Simulation summary

reaction Ir(CH2CHCHCH2)(Cp)* → Ir(CH2CHCHCH2)* + (Cp)* on Ir(211) precovered with 7.7 NH per nm², slab area 1.82 × 10⁻¹⁴ cm² per cell by rev-vdW-DF2 -> d(Ir–C) at the transition state for the bond being cleaved 2.38 Å, magnitude of the imaginary vibrational wavenumber at the saddle point, slab kept rigid 13 1/cm, q_ads(TS), net Bader charge -0.53 e, E_ZPE(TS) − E_ZPE(IS) -0.10 eV